First-principles data

With r²SCAN+rVV10, we obtain for the reaction GaCl3 → GaCl2* + Cl* at a full inhibitor layer of (dimethylamino)trimethylsilane (bound by SiMe3(NMe2) + H* → SiC3H9* + C2H7N; 2.5 per nm²) on amorphous HfO2 with 6.7 OH/nm² (1.19 nm² cell) (remark: not checked against measurements; one patch of a glass that a learned potential made) an E_TS − E(separated reactants) of -0.71 eV, an energy barrier with respect to the adsorbed state of 1.23 eV, a ΔE_TS, inhibited minus uninhibited surface, each at its best site of 1.04 eV and an energy of the adsorbed products relative to the separated reactants of -0.72 eV.

Calculations on the reaction AlCl3 → AlCl2* + Cl* at a full inhibitor layer of aniline (bound by aniline → C6H6N* + ½ H2; 2.7 per nm²), less one molecule per cell, on bare W(110) (1.48 nm² cell) with rev-vdW-DF2//r²SCAN+rVV10 (remark: not checked against measurements) yield an E_TS − E(separated reactants) of -2.96 eV, an energy barrier with respect to the adsorbed state of 0.11 eV and an energy of the adsorbed products relative to the separated reactants of -3.08 eV.

With optB88-vdW//r²SCAN+rVV10, we obtain for the reaction MoCl5 → MoCl5* (between the inhibitors) at a full inhibitor layer of aniline (bound by aniline → C6H6N* + ½ H2; 3.7 per nm²) on bare Cu(110) (1.08 nm² cell) (remark: not checked against measurements; the top may be a constrained point on the way into the layer) an E_TS − E(separated reactants) of -1.05 eV.

With r²SCAN+rVV10, we obtain for the reaction [C4H7O2]* + MoO2Cl2 → Cl* + [C4H7O2]MoO2Cl* at a full inhibitor layer of butanoic acid (bound by nPrCOOH → C4H7O2* + ½ H2; 5.6 per nm²) on clean TiN(100) surface (1.78 nm² cell) (remark: not checked against measurements; from a constrained structure, not a true saddle; the constraint may raise the top) an E_TS − E(separated reactants) of 0.97 eV.